Calculated properties

Task: estimate the revTPSS result for ordered Hf₀.₅Zr₁.₅In (P-3m1) (remark: doubtful: it includes the strain energy of another functional's geometry).
Answer: E_mix (ref. Zr₂In and Hf₂In, both P63/mmc) 0.793 meV per atom